First-principles data

When a Sn substitutional on P (next to 3 Al and 1 Ga) in Al3Ga5N6P2 (space group Cm) (1 in 4) is calculated with PBEsol, the ΔE_sub is 4.0 eV. We ran LDA on a Hg substitutional on Cu in K4Cu2SbBi (space group Amm2) (1 in 8) (remark: doubtful: it includes the strain energy of another functional's geometry) and found that its ΔE_sub is -0.2 eV. We ran mBEEF on a S substitutional on N (site 2 of 2) in orthorhombic ZnSiN2 (space group Pna21) (1 in 16) (remark: doubtful: it includes the strain energy of another functional's geometry) and found that its ΔE_sub is 4.1 eV. We ran HSE06 on Se substituting for N in Mg3AuN (space group Pm-3m) (1 in 8) (remark: doubtful) and found that its ΔE_sub is 1.9 eV. We ran r2SCAN on Cd substituting for Cu in Sr2IrCuO6 (space group I4/m) (1 in 5) (remark: not the ground state) and found that its ΔE_sub is -0.6 eV. When an I substitutional on Se in Cd4SSe2Te (space group I-42m) (1 in 8) is calculated with r2SCAN+SOC (remark: doubtful: it includes the strain energy of another functional's geometry), the ΔE_sub is 1.2 eV. When a Fe substitutional on Zn in GaZnCu2Te4 (space group I-42m) (1 in 4) is calculated with SevenNet-0 (machine-learned potential), the ΔE_sub is 1.1 eV. When O substituting for S (4-fold site) in CaBiS2Br (space group C2/m) (1 in 12) is calculated with r2SCAN+D3(BJ)-ATM (remark: doubtful: it includes the strain energy of another functional's geometry), the ΔE_sub is -1.0 eV. We ran r2SCAN on a Cr substitutional on Ti in geikielite (TiMgO3) (space group R-3) (1 in 8) and found that its ΔE_sub is 4.1 eV. When a Mo substitutional on vanadium in AgVZr (space group P4/nmm) (1 in 8) is calculated with r2SCAN, the ΔE_sub is -0.3 eV. We ran HSE06 on a Bi substitutional on In in blue gold (In2Au) (1 in 16) (remark: doubtful: it includes the strain energy of another functional's geometry) and found that its ΔE_sub is 0.6 eV. We ran PBEsol on a Si substitutional on Nb in cubic NbBaO3 (1 in 7) and found that its ΔE_sub is 1.5 eV. We ran BEEF-vdW on an Al substitutional on Ti in AgTi2 (space group I4/mmm) (1 in 18) (remark: doubtful: it includes the strain energy of another functional's geometry) and found that its ΔE_sub is -0.5 eV. When Hg substituting for In (site 1 of 2) in Pd3InAs (space group P1) (1 in 6) is calculated with PET-OMAD-S (machine-learned potential), the ΔE_sub is 0.8 eV. When a Cd substitutional on Ag in AgFe2S3 (space group Cmce) (1 in 4) is calculated with PBEsol, the ΔE_sub is -0.3 eV. We ran optB86b-vdW on a Sc substitutional on Ta in Co4RhTa (space group F-43m) (1 in 4) (remark: doubtful: it includes the strain energy of another functional's geometry) and found that its ΔE_sub is -0.2 eV. When a Pt substitutional on Ge (site 2 of 3) in IrGe4 (space group P3121) (1 in 24) is calculated with rev-vdW-DF2 (remark: doubtful: it includes the strain energy of another functional's geometry), the ΔE_sub is 0.1 eV. We ran PBEsol on a Re substitutional on Au (next to 10 Au and 2 Sn) in zeta′-SnAu5 (1 in 20) (remark: doubtful) and found that its ΔE_sub is 2.4 eV. We ran MACE-MPA-0 (machine-learned potential) on a K substitutional on Cs in ErNaCs2F6 (space group I4/mmm) (1 in 6) (remark: not the ground state) and found that its ΔE_sub is 0.1 eV. We ran PBEsol on a Hf substitutional on Zr (4-fold site) in GaZr4C2 (space group Cmcm) (1 in 24) and found that its ΔE_sub is 0.1 eV. When a Co substitutional on Cu in Cu2LaSb2Se2O4 (space group I4/mmm) (1 in 8) is calculated with SOGGA (remark: doubtful: it includes the strain energy of another functional's geometry), the ΔE_sub is 0.3 eV. We ran HSE06 on a Cd substitutional on Mn (4-fold site) in Mn5CuS8 (space group I-4m2) (1 in 10) (remark: doubtful: it includes the strain energy of another functional's geometry) and found that its ΔE_sub is 0.5 eV. We ran SevenNet-l3i5 (machine-learned potential) on a Cl substitutional on Se (site 2 of 7) in GeGa4Se7 (space group Pc) (1 in 28) and found that its ΔE_sub is -0.1 eV. We ran r2SCAN+D3(BJ) on a S substitutional on Te (6-fold site) in K2Te3 (space group Pnma) (1 in 24) and found that its ΔE_sub is 0.1 eV. When a P substitutional on S (site 3 of 3) in Ag2SrGeS3Se (space group P1) (1 in 12) is calculated with HSE06 (remark: doubtful: it includes the strain energy of another functional's geometry), the ΔE_sub is 1.9 eV. We ran r2SCAN on a Mg substitutional on Al in Al2Ru (space group I4/mmm) (1 in 18) and found that its ΔE_sub is 1.1 eV. We ran WC on a Cu substitutional on Pt in Pd6Pt2V (space group Fmmm) (1 in 6) (remark: doubtful: it includes the strain energy of another functional's geometry) and found that its ΔE_sub is 0.1 eV. We ran r2SCAN+SOC on Ta substituting for Y (16-fold site) in Y3Cu7Zn2 (space group C2/m) (1 in 9) (remark: doubtful: it includes the strain energy of another functional's geometry) and found that its ΔE_sub is 1.7 eV. When an As substitutional on Si (12-fold site) in Ti10Si7 (space group P-31m) (1 in 14) is calculated with r2SCAN+D3(BJ)-ATM, the ΔE_sub is -0.7 eV. We ran LDA on Ga substituting for Zn in ZnInPS (space group R3m) (1 in 7) (remark: doubtful: it includes the strain energy of another functional's geometry) and found that its ΔE_sub is 1.0 eV. We ran r2SCAN+D3(BJ) on a Cl substitutional on Se (3-fold site) in orthorhombic Sb2Se3 (1 in 24) and found that its ΔE_sub is -0.2 eV. We ran r2SCAN on a B substitutional on N (site 3 of 3) in Ti6CN5 (space group P-3m1) (1 in 20) and found that its ΔE_sub is 2.6 eV.